formula  symmetry  functional  result
CsMgRhF6  Imma  r²SCAN  abs(C_Q) for Mg 7.22 MHz; highest NQR transition frequency for Mg 2.16 MHz; V_zz at the Rh nucleus 6.23 ×10²¹ V/m²; η_Q(Rh) 0.02
hexagonal GST225  -  r2SCAN+rVV10  abs(C_Q) for Sb 7.58 MHz; highest NQR transition frequency for Sb 2.27 MHz
Fr2KInAs2  Ibam  r2SCAN+rVV10  abs(C_Q) for As 120 MHz; highest NQR transition frequency for As 60.1 MHz
Ca2Cu3As4  Ibam  r²SCAN  abs(C_Q) for As 154 MHz; highest NQR transition frequency for As 77.0 MHz
C9H10ClNO  P-1  r2SCAN+rVV10  abs(C_Q) for N 1.88 MHz; highest NQR transition frequency for N 1.62 MHz; V_zz at the Cl nucleus 35.0 ×10²¹ V/m²; η_Q(Cl) 0.07; abs(C_Q) for Cl 69.2 MHz; highest NQR transition frequency for Cl 34.6 MHz
orthorhombic LaCuZn2Ga  Imm2  r²SCAN  abs(C_Q) for Cu 7.32 MHz; highest NQR transition frequency for Cu 3.74 MHz; V_zz at the Ga nucleus -4.30 ×10²¹ V/m²; η_Q(Ga) 0.64; abs(C_Q) for Ga 17.8 MHz; highest NQR transition frequency for Ga 9.46 MHz
tetragonal K2HfI2Br4  I4/mmm  r2SCAN+rVV10  abs(C_Q) for Hf 1202 MHz; highest NQR transition frequency for Hf 258 MHz; V_zz at the I nucleus 19.4 ×10²¹ V/m²; η_Q(I) 0.00; abs(C_Q) for I 322 MHz; highest NQR transition frequency for I 96.6 MHz
CeScSi-type TbTiGe  -  r²SCAN  abs(C_Q) for Ge 1.78 MHz; highest NQR transition frequency for Ge 0.296 MHz
orthorhombic Sc2GeAs  Cmcm  r²SCAN  abs(C_Q) for As 26.8 MHz; highest NQR transition frequency for As 13.4 MHz
orthorhombic MoMnCo6  Pmm2  r²SCAN  abs(C_Q) for Mn 11.7 MHz; highest NQR transition frequency for Mn 3.41 MHz
tetragonal Ru2CrGe  P4/mmm  r²SCAN  abs(C_Q) for Cr 5.83 MHz; highest NQR transition frequency for Cr 2.91 MHz; V_zz at the Ge nucleus 4.83 ×10²¹ V/m²; η_Q(Ge) 0.00; abs(C_Q) for Ge 22.9 MHz; highest NQR transition frequency for Ge 3.82 MHz
orthorhombic BaCuMg2Se4  Cmcm  r²SCAN  abs(C_Q) for Cu 14.4 MHz; highest NQR transition frequency for Cu 8.16 MHz; V_zz at the Mg nucleus 0.52 ×10²¹ V/m²; η_Q(Mg) 0.20; abs(C_Q) for Mg 2.50 MHz; highest NQR transition frequency for Mg 0.744 MHz
rhombohedral V2RuC  R-3m  r²SCAN  abs(C_Q) for Ru 40.3 MHz; highest NQR transition frequency for Ru 12.1 MHz; V_zz at the C nucleus 0.09 ×10²¹ V/m²; η_Q(C) 0.00
tetragonal Ni2AuIn  P4/mmm  r²SCAN  abs(C_Q) for In 21.8 MHz; highest NQR transition frequency for In 3.63 MHz
hexagonal CaCo3Si2  P6/mmm  r²SCAN  abs(C_Q) for Co 53.6 MHz; highest NQR transition frequency for Co 11.4 MHz; V_zz at the Si nucleus -4.08 ×10²¹ V/m²; η_Q(Si) 0.02
NiCoTe2  Ibam  r2SCAN+rVV10  abs(C_Q) for Co 17.3 MHz; highest NQR transition frequency for Co 3.33 MHz; V_zz at the Te nucleus -15.8 ×10²¹ V/m²; η_Q(Te) 0.07
orthorhombic BaAu7Ge2  Cmmm  r²SCAN  abs(C_Q) for Ge 12.2 MHz; highest NQR transition frequency for Ge 1.99 MHz
orthorhombic ThNiCd  Cmcm  r²SCAN  abs(C_Q) for Ni 27.0 MHz; highest NQR transition frequency for Ni 13.8 MHz; V_zz at the Cd nucleus -9.41 ×10²¹ V/m²; η_Q(Cd) 0.43
BiCuOTe  P4/nmm  r²SCAN  abs(C_Q) for Cu 4.56 MHz; highest NQR transition frequency for Cu 2.28 MHz; V_zz at the O nucleus -1.34 ×10²¹ V/m²; η_Q(O) 0.00; abs(C_Q) for O 0.828 MHz; highest NQR transition frequency for O 0.249 MHz
NaSrFeH6  F-43m  r²SCAN  abs(C_Q) for Sr 7.46 MHz; highest NQR transition frequency for Sr 1.24 MHz; V_zz at the Fe nucleus -16.6 ×10²¹ V/m²; η_Q(Fe) 0.00; V_zz at the H nucleus 0.87 ×10²¹ V/m²; η_Q(H) 0.27
orthorhombic SrNiSn3  Pmn2_1  r²SCAN  abs(C_Q) for Ni 14.4 MHz; highest NQR transition frequency for Ni 7.37 MHz
orthorhombic BaSi2O2N2  Pbcn  r²SCAN  abs(C_Q) for N 1.79 MHz; highest NQR transition frequency for N 1.38 MHz
monoclinic HoMoO4Cl  C2/m  r²SCAN  abs(C_Q) for Cl 7.96 MHz; highest NQR transition frequency for Cl 4.11 MHz
tetragonal Zr3Ru2Cu  P4/mmm  r²SCAN  abs(C_Q) for Cu 5.57 MHz; highest NQR transition frequency for Cu 2.78 MHz